Ba₂ZnSnS₅ (space group #36)
functional: r2SCAN with spin–orbit coupling
spin splitting of the valence band: 0.00 meV
SOC-induced conduction-band spin splitting: 0.00 meV

AgGeBO₄ (space group #82)
functional: r2SCAN meta-GGA
splitting of the top two valence bands: 0.62 eV

HfNbRu₂ (space group #123)
functional: r2SCAN meta-GGA
ωp: 5.09 eV
rms electron group velocity at EF: 4.40 ×10⁵ m/s
product of resistivity and mean free path: 9.54 ×10⁻¹⁶ Ω m²
lowest plasma frequency ωp: 4.90 eV
highest plasma frequency ωp in any direction: 5.46 eV
electrical resistivity times electron mean free path (ρ·λ) for transport along the best axis: 8.62 ×10⁻¹⁶ Ω m²

Ti₈C₃Sb₂N₃ (space group #164)
functional: r2SCAN meta-GGA
CIELAB lightness L*: 79
a* coordinate in CIELAB color space: 3
CIELAB b*: 10
C*: 11